Calculated properties

Co_2 on O-terminated TiN(111) (O filling the next N layer's sites, H on 1/3 of the O), without surface reaction
functional: RPBE
remark: the same calculation in r2SCAN+rVV10 missed its lab check; rests on an intact structure that is metastable against reacting with the surface; an idealized termination
energy of the heaped or upright form less the flat-lying form: -0.01 eV

a 6-atom Sn cluster on bare GaAs(110), unreacted with the surface
functional: HSE06+D3(BJ)//r2SCAN+rVV10
remark: the same calculation in r2SCAN+rVV10 missed its lab check; the flat form isn't level
energy of the heaped or upright form less the flat-lying form: 0.39 eV

W_4/m-HfO2(-111) with 2.3 terminal OH/nm² and 2.3 bridging OH/nm², without surface reaction
functional: rev-vdW-DF2
remark: the same calculation in r2SCAN+rVV10 missed its lab check; rests on an intact structure that is metastable against reacting with the surface
energy of the heaped or upright form less the flat-lying form: 0.03 eV

Bi_6 on ML 1T-PtSe2, without surface reaction
functional: PBEsol
remark: the same calculation in r2SCAN+rVV10 missed its lab check
energy of the heaped or upright form less the flat-lying form: -2.04 eV

a 6-atom Mn cluster on bare β-Mo2N(001), unreacted with the surface
functional: RPBE
remark: the same calculation in r2SCAN+rVV10 missed its lab check; rests on an intact structure that is metastable against reacting with the surface
energy of the heaped or upright form less the flat-lying form: 0.30 eV

a 6-atom Sn cluster on Ag(111), unreacted with the surface
functional: RPBE
remark: the same calculation in r2SCAN+rVV10 missed its lab check
energy of the heaped or upright form less the flat-lying form: 0.08 eV

4-atom Mg nucleus on a Ta(110) substrate, without surface reaction
functional: PBEsol
remark: the same calculation in r2SCAN+rVV10 missed its lab check; a larger cell may hold a lower, longer shape
energy of the heaped or upright form less the flat-lying form: 1.36 eV

supported Al_6 on the bare CoSi2(111) surface terminated by the Si-Co-Si trilayer, without surface reaction
functional: RPBE
remark: the same calculation in r2SCAN+rVV10 missed its lab check; a larger cell may hold a lower, longer shape
energy of the heaped or upright form less the flat-lying form: 0.89 eV

Fe_3 cluster on uncovered β-Si3N4(0001), without surface reaction
functional: PBEsol
remark: the same calculation in r2SCAN+rVV10 missed its lab check; an atom lies within the surface; the surface is metastable, as it has a lower form
energy of the heaped or upright form less the flat-lying form: 1.36 eV

SiO2(101)-supported Mn_2 (α-cristobalite phase, 2.4 –OSiMe3 and 2.4 –OH per nm² of surface), without surface reaction
functional: rev-vdW-DF2
remark: the same calculation in r2SCAN+rVV10 missed its lab check; may include a change of the surface itself; an atom lies within the surface; rests on an intact structure that is metastable against reacting with the surface
energy of the heaped or upright form less the flat-lying form: -0.03 eV

nickel cluster (n = 6) on a monolayer MoTe2 support, without surface reaction
functional: r2SCAN+rVV10
remark: this method missed its lab check; an atom lies within the surface; rests on an intact structure that is metastable against reacting with the surface; the flat form isn't level
energy of the heaped or upright form less the flat-lying form: -1.04 eV

6-atom Sb nucleus on an Al(111) substrate, without surface reaction
functional: r2SCAN+rVV10
remark: this method missed its lab check
energy of the heaped or upright form less the flat-lying form: 0.50 eV

Re_6 on clean rutile TiO2(110), without surface reaction
functional: HSE06+D3(BJ)//r2SCAN+rVV10
remark: the same calculation in r2SCAN+rVV10 missed its lab check; the program warned about an electronic state; depends on the slab's thickness
energy of the heaped or upright form less the flat-lying form: -1.81 eV

RuAl(110)-supported W_5 cluster (bare support), without surface reaction
functional: r2SCAN+rVV10
remark: this method missed its lab check; the slab's magnetism may be an artefact
energy of the heaped or upright form less the flat-lying form: -0.32 eV

a 4-atom Mg cluster on bare MgO(100), unreacted with the surface
functional: rev-vdW-DF2
remark: the same calculation in r2SCAN+rVV10 missed its lab check; a larger cell may hold a lower, longer shape
energy of the heaped or upright form less the flat-lying form: -0.43 eV

a 5-atom Sn cluster on bare RuO2(110), unreacted with the surface
functional: PBEsol
remark: the same calculation in r2SCAN+rVV10 missed its lab check; the slab's magnetism may be an artefact
energy of the heaped or upright form less the flat-lying form: 1.36 eV

cluster of 6 iridium atoms on the (0001) face of α-Al2O3 fluorinated with 15.3 bridging fluorine atoms per square nanometer, without surface reaction
functional: PBEsol
remark: the same calculation in r2SCAN+rVV10 missed its lab check; the flat form isn't level
energy of the heaped or upright form less the flat-lying form: -0.57 eV

Sn_3 on clean Ge(100)-p(2×2) with buckled dimers, without surface reaction
functional: r2SCAN+rVV10
remark: this method missed its lab check; the flat form isn't level
energy of the heaped or upright form less the flat-lying form: 1.80 eV

Nb_4 cluster on the clean distorted cubic TaN(100) surface, without surface reaction
functional: r2SCAN+rVV10
remark: this method missed its lab check; rests on an intact structure that is metastable against reacting with the surface; the slab's magnetism may be an artefact; a soft, vacancy-free slab, unlike the real crystal
energy of the heaped or upright form less the flat-lying form: 2.75 eV

a 3-atom Mn cluster on bare Si(100), with buckled dimers (p(2×2)), unreacted with the surface
functional: r2SCAN+rVV10
remark: this method missed its lab check; an atom lies within the surface; may include a change of the surface itself; the heaped form may be barely stable, or a saddle; the flat form isn't level
energy of the heaped or upright form less the flat-lying form: 0.75 eV

a 3-atom Zn cluster on Cu(111), unreacted with the surface
functional: RPBE
remark: the same calculation in r2SCAN+rVV10 missed its lab check; the heaped form may be barely stable, or a saddle
energy of the heaped or upright form less the flat-lying form: 0.62 eV

aluminum cluster (n = 3) on a monolayer MoSe2 support, without surface reaction
functional: PBEsol
remark: the same calculation in r2SCAN+rVV10 missed its lab check; the program warned about an electronic state
energy of the heaped or upright form less the flat-lying form: 0.15 eV

a 2-atom Re cluster on bare TaC(100), unreacted with the surface
functional: PBEsol
remark: the same calculation in r2SCAN+rVV10 missed its lab check
energy of the heaped or upright form less the flat-lying form: 3.70 eV

5-atom Zn cluster on Ru(0001) covered by a full monolayer of H in fcc hollow sites, without surface reaction
functional: PBEsol
remark: the same calculation in r2SCAN+rVV10 missed its lab check; a larger cell may hold a lower, longer shape
energy of the heaped or upright form less the flat-lying form: 0.40 eV